First-principles data

At the rVV10 level, Ge2S3 (space group R-3, No. 148) (+1% uniaxial strain along [0001]) shows a lowest Γ-point phonon frequency excluding acoustic modes (imaginary reported as negative) of 71.63 1/cm.
At the r2SCAN meta-GGA level, Nb10SnPb (space group C2/m) shows a density of states within about 0.4 eV of the Fermi energy of 0.781 states/eV per atom, a Γ-point frequency of the computational cell's topmost phonon branch of 241.2 1/cm and a mixing enthalpy with respect to Cmmm Nb5Sn and Cmmm Nb5Pb of 0.574 meV per atom.
At the DFT (PBEsol) level, Al2CO (aluminum monoxycarbide) (space group I-42d, No. 122) shows a bulk modulus B of 160 GPa.
At the r2SCAN meta-GGA level, In3AlP3Sb (space group Pm, No. 6) (-2.4% uniaxial strain along [100]) shows a calculated band gap Eg of 0.71 eV.
At the PET-OMat-S (machine-learned potential) level, TaAg3Te4 (space group P-43m, No. 215) shows a longitudinal sound velocity vl (polycrystalline) of 2.082 km s⁻¹, a polycrystalline shear wave velocity of 1.057 km s⁻¹ and a Debye temperature from elastic constants of 108.6 K.
At the PET-OMat-S (machine-learned potential) level, AlGaSrSe4 (space group P4/nbm, No. 125) shows an atomic volume of 27.8 Å³/atom.
According to PET-OMAD-S (machine-learned potential), Al2NP (space group Pmc21) (remark: without LO-TO splitting) has a maximum zone-center phonon frequency (no LO-TO splitting) of 654 1/cm.
At the revTPSS level, MoTiCN (space group P-3m1, No. 164) shows a density of states within about 0.2 eV of the Fermi energy of 0.557 states/eV per atom.
According to r2SCAN+D3(BJ), Pt5Ga (space group P-62m) has a density of states within about 0.2 eV of the Fermi energy of 0.952 states/eV per atom.
According to DFT (PBEsol), Y2Co2In (space group Immm) (on the lattice of Y2Ir2In) has a lowest Γ-point phonon frequency excluding acoustic modes (imaginary reported as negative) of 102.6 1/cm.
At the MACE-MPA-0 (machine-learned potential) level, Y2SeS (space group R3m) shows a C44 of 62.76 GPa, a νH of 0.251, a longitudinal sound velocity vl (polycrystalline) of 5.338 km s⁻¹, a polycrystalline shear wave velocity of 3.078 km s⁻¹ and a Debye temperature from elastic constants of 357.4 K.
At the MACE-MPA-0 (machine-learned potential) level, CaB2ZrO6 (space group R-3c) shows a lowest Γ-point phonon frequency excluding acoustic modes (imaginary reported as negative) of 57.66 1/cm.